pentafluorophenylsilver (AgC6F5) (#63)
functional: rev-vdW-DF2
me*: 1.44 m_0

C8H10INO (P-1)
functional: r²SCAN+D3(BJ)
me*: 3.08 m_0

ordered Hf0.25Zr0.75O2 (#1), biaxially strained by +1.5% in the (001) plane, cell otherwise fixed
functional: DFT (PBEsol)
me*: 1.76 m_0

C4H16B5NO11 (P1), +0.75% biaxial strain in the (001) plane
functional: HSE06+D3
me*: 0.73 m_0

ordered Ga0.5Al0.5Sb0.25As0.75 (#156)
functional: TASK
me*: 0.18 m_0

ordered HfGe0.5Si0.5O4 (#115), (001)-plane biaxial strain: +1%
functional: DFT (PBEsol)
me*: 0.58 m_0

ordered Cs0.5Na0.5Br (#129)
functional: mTASK
me*: 0.43 m_0

Ga2Se2Te (#109), biaxially strained by +1.5% in the (001) plane, cell otherwise fixed
functional: r²SCAN+D3(BJ)
remark: doubtful
me*: 0.20 m_0

ordered Cs0.5Rb0.5BrCl2 (#166)
functional: optB88-vdW
me*: 1.03 m_0

MgIn2ZrN4 (Pmm2)
functional: DFT (r2SCAN)
me*: 0.14 m_0

C10H8N2S (#2), at 1.5 GPa
functional: HSE06+D3(BJ)
me*: 2.39 m_0

ordered K1.5Rb1.5H2Cl (#5)
functional: BLYP+D3
me*: 0.63 m_0

MgSnO2 (Pmn21), on the lattice of CdSnO2
functional: DFT (r2SCAN)
remark: doubtful
me*: 0.60 m_0

SnWO5 (C2), +2% uniaxial strain along [010]
functional: DFT-LDA
me*: 1.24 m_0

C9H8BrNS (#2)
functional: TASK
remark: doubtful
me*: 3.70 m_0

C13H9BrN2O2Se (#14)
functional: HSE06+D3
me*: 6.43 m_0

LaLiCdAs2 (#156)
functional: SCAN
me*: 0.52 m_0

Rb2SnClBr5 (#107)
functional: rev-vdW-DF2
me*: 0.31 m_0

arsenic pentachloride (AsCl5) (#12), at 1 GPa
functional: HSE06+D3
me*: 0.53 m_0

CsRbBi2O5 (#1)
functional: WC
me*: 1.38 m_0

Ag2CdSiS2Se2 (#5), [010] axis strained uniaxially by +1.6%
functional: DFT (r2SCAN)
me*: 0.17 m_0

silver tetraiodozincate (Ag2ZnI4) (#39)
functional: GFN1-xTB (tight binding)
me*: 0.44 m_0

Cs2InBiI6 (#146)
functional: DFT (PBEsol)
remark: doubtful: the cell's symmetry or starting geometry may have kept it from a lower structure
me*: 0.12 m_0

ordered Ba0.5Sr0.5Tl2Se2 (#10), constrained to the BaSrTl4S4 lattice
functional: rVV10
me*: 0.40 m_0

cadmium aluminate (CdAl2O4) (#11)
functional: AM05
me*: 0.35 m_0

CsLiGeF6 (#149)
functional: PBEsol+D3
me*: 0.73 m_0

titanium trisulfide (TiS3) (#11), +4.5% shear deformation between [010] and [001]
functional: r²SCAN+D3(BJ)
me*: 0.86 m_0

C32H30O8S2 (#2), at 1 GPa
functional: HISS
remark: doubtful: the k-points may have missed a band edge, or a crossing of bands
me*: 3.56 m_0

ordered Hf0.5Zr0.5O2 (#115), (001)-plane biaxial strain: +2.4%
functional: rev-vdW-DF2
me*: 0.82 m_0

Ge2H4O2SSe (Pc)
functional: r²SCAN+D3(BJ)
me*: 0.69 m_0

Mg3Cd3S4Se2 (#156), (0001)-plane biaxial strain: +3%
functional: GLLB-SC
me*: 0.22 m_0

ordered Al0.75Ga0.25O (#5), (001)-plane biaxial strain: +1%
functional: DFT-LDA
remark: doubtful
me*: 0.93 m_0